Simulation summary

formula & symmetry & theory & result \\
\hline
Mg₄HgS₅ & I4/m, #87 & r2SCAN+rVV10 & bulk modulus 81 GPa \\
HgZnGa3As3Se2 & C2 & r2SCAN+rVV10 & magnetic moment 0.0 μB/atom \\